At the r²SCAN level, strontium tellurite (P21/c) shows a ΔE_f of -2.11 eV atom⁻¹.